GaP, C at the Ga position, defect charge -1, C relaxes away from the ideal site; HSE06 (remark: from a small supercell, whose images affect the defect strongly); d(C–P) for the 3 closest P neighboring C or its starting site: 1.83 Å; C–P stretching force constant for the 3 nearest P atoms among the neighbors of C and of its initial site: 11.5 eV/Å²; C–P distance (4th nearest P among the neighbors of C and of its original site): 3.11 Å; C–P stretching force constant for the 4th nearest P among the neighbors of C and of its initial site: 0.8 eV/Å²